formula  symmetry  case  theory  result
monoclinic Al6P3SbAs2  Cm  constrained to the Ga6P3SbAs2 lattice  GFN1-xTB (tight binding)  lowest q = 0 optical phonon frequency ν_opt (minus sign if imaginary) 43.69 cm^-1
tetragonal strontium nickel silicide SrNiSi  P4/nmm  -  r²SCAN  lowest q = 0 optical phonon frequency ν_opt (minus sign if imaginary) 83.85 cm^-1
tetragonal zirconium vanadium gold nitride Zr2VAuN  P4/mmm  -  MACE-MPA-0 (machine-learned potential)  lowest q = 0 optical phonon frequency ν_opt (minus sign if imaginary) 73.52 cm^-1
cubic Ti-Ru-Al compound TiRuAl2  F-43m  (001)-plane biaxial strain: +2.4%  TASK  calculated smallest valence-to-conduction band gap at the same k-point 0.926 eV